| formula | space group | system | theory | remark | result |
|---|---|---|---|---|---|
| Cl1 Ge1 H2 I1 | Pna21, No. 33 | - | HSE06+D3 | - | longest distance from I to its first shell of neighbours 2.520 Å |
| Pt4Ni3Sn | I4/mmm | spins alternating (110) planes | optPBE-vdW | - | net magnetic moment 0.00 μB per atom |
| Cu1 Pd1 Sc2 | Fm-3m, No. 225 | - | vdW-DF3-opt1 | - | volume 17.0 Å³ per atom |
| Ge1 Pd1 Pt1 Si1 | Pm, No. 6 | uniaxial [001] strain of -2% | r²SCAN | - | density of states within about 0.2 eV of the Fermi level 0.235 states/eV per atom; energy relative to the unstrained cell 2.933 meV/atom; uniaxial stress, positive in tension -3.141 GPa |
| S3 Sc1 Si1 | P-31m, No. 162 | - | r2SCAN+D3(BJ)+SOC | - | formation energy -1.48 eV per atom |
| Co1 Pt6 Sn1 | P4/mmm, No. 123 | - | GGA-PBEsol | - | lowest optical phonon at the zone centre (negative if imaginary) 70.30 cm⁻¹ |
| Ag2 Cu1 Sb1 Se4 | Pmm2, No. 25 | - | GGA-PBEsol | - | density of states within about 0.4 eV of the Fermi level 0.563 states/eV per atom; energy relative to the I-42m order 54.79 meV/atom |
| Ag5 Al2 | I4/mmm, No. 139 | under 2.5 GPa | rSCAN | - | density of states within about 0.2 eV of the Fermi level 0.219 states/eV per atom |
| K2 P1 Rb1 | Pm-3m, No. 221 | - | r2SCAN+SOC | doubtful: it includes the strain energy of another functional's geometry | formation energy -0.08 eV per atom |
| Br4 K2 Mn1 | I4/mmm, No. 139 | - | GGA-PBEsol | not the ground state | net magnetic moment 0.71 μB per atom |
| Fe3CoAl4 | P4/mmm | at 8 GPa | WC | - | calculated band gap 0.00 eV |
| Cu1 Pt12 Re3 | P4/mmm, No. 123 | - | PET-OMat-S (machine-learned potential) | - | formation energy 0.01 eV per atom |
| Ca3 Fe1 O8 Ru1 | R3m, No. 160 | - | DFT-LDA | - | net magnetic moment 0.41 μB per atom |
| Ca3FeRuS8 | R3m | - | HSE | - | net magnetic moment 0.31 μB per atom |
| Au3 Fe2 Ir2 Pt1 | Pmmm, No. 47 | - | optB88-vdW | doubtful: it includes the strain energy of another functional's geometry | formation energy 0.23 eV per atom |
| Ti5Fe4Au | P4/mmm | - | GGA-PBEsol | - | density of states within about 0.2 eV of the Fermi level 0.466 states/eV per atom; shear modulus (Hill average) 78.36 GPa; Young's modulus (Hill average) 207.2 GPa; elastic constant C11 344.0 GPa; elastic constant C12 105.5 GPa; elastic constant C13 139.0 GPa |
| Bi3 Cu1 O6 | P2/m, No. 10 | - | PBEsol+U | - | volume 14.4 Å³ per atom |
| SnPbCd2Br4I4 | P-1 | +2.25% biaxial strain in the (100) plane, other dimensions held | rVV10 | - | calculated smallest direct gap 2.212 eV |
| LaTiAl2O6 | P-3m1 | on the lattice of LaLuAl2O6 | MS0 | - | net magnetic moment 0.10 μB per atom |
| W2Pt2AlCu | P21/m | -1% biaxial strain in the (001) plane | GGA-PBEsol | - | density of states within about 0.4 eV of the Fermi level 0.510 states/eV per atom; energy relative to the unstrained cell 3.050 meV/atom; mean in-plane stress, positive in tension -3.654 GPa |
| C1 O2 | C2/c, No. 15 | under 6 GPa | rVV10 | - | hole mass (harmonic mean over directions) 2.439 m_e |
| Ag2 Au6 Bi1 Sb1 | C2, No. 5 | - | PET-OMAD-S (machine-learned potential) | - | lowest optical phonon at the zone centre (negative if imaginary) 31.78 cm⁻¹ |
| Ge1 Si4 Sn1 | P-3m1, No. 164 | - | GGA-PBEsol | - | volume 22.6 Å³ per atom |
| N4 Nb2 Ta1 V1 | Pmm2, No. 25 | biaxially strained by +1% in the (001) plane | GGA-PBEsol | - | calculated band gap 0.00 eV |